DFT results

MgGaAlSe4 (space group No. 82) was studied in HSE06 hybrid DFT, where its calculated band-gap energy equals 3.34 eV.
IrNi (space group No. 123) (fixed CoNi cell) was studied in r2SCAN meta-GGA (remark: doubtful), where its density of states within about 0.2 eV of the Fermi energy equals 0.981 states/eV per atom and its average band velocity magnitude at EF equals 4.390 10⁵ m/s.
Ca2ZnN2 (space group No. 139) was studied in LDA (VWN), where its hole effective mass mh* harmonically averaged over directions equals 0.766 m₀.
ordered GaP0.625As0.25Sb0.125 (space group No. 160) was studied in PET-OMAD-S (machine-learned potential), where its cell volume per atom equals 21.7 Å3/atom.
Within DFT (PBE), CaBi2O4 (space group No. 63) is found to have a lowest Γ-point phonon frequency excluding acoustic modes (imaginary reported as negative) of -97.47 cm^-1, an average high-frequency dielectric constant of 7.157 and an orientationally averaged refractive index in the long-wavelength limit of 2.675.
Ti3VC4 (space group No. 221) was studied in DFT (PBEsol), where its lowest Γ-point phonon frequency excluding acoustic modes (imaginary reported as negative) equals 274.2 cm^-1.
Within DFT (PBEsol), HfZr2N3 (space group No. 12) is found to have a cell volume per atom of 11.6 Å3/atom.
ordered In0.5Ga1.5O3 (space group No. 8) (+1.5% (010) biaxial strain) was studied in MACE-MPA-0 (machine-learned potential), where its cell volume per atom equals 12.1 Å3/atom.
AgAu2 (space group Immm) (-4.5% biaxial strain in the (001) plane) was studied in PET-OMat-S (machine-learned potential), where its lowest Γ-point phonon frequency excluding acoustic modes (imaginary reported as negative) equals 66.40 cm^-1.
Within r2SCAN meta-GGA, B2NSb (space group No. 156) is found to have a cell volume per atom of 12.1 Å3/atom.
Within DFT (PBE), RhCo (space group No. 166) (+1.5% (0001) biaxial strain) is found to have a density of states within about 0.2 eV of the Fermi energy of 1.512 states/eV per atom, an average band velocity magnitude at EF of 3.403 10⁵ m/s, a spin polarization near EF of -33.89 %, a largest single-site spin moment (m_max) of 1.903 Bohr magnetons, a total energy per atom referenced to zero strain of 7.797 meV atom⁻¹ and a mean biaxial stress (tension positive) of 6.383 GPa.
ordered RbO3I0.5Br0.5 (space group No. 160) (+1.5% (10-10) biaxial strain) was studied in DFT (PBEsol), where its cell volume per atom equals 18.4 Å3/atom.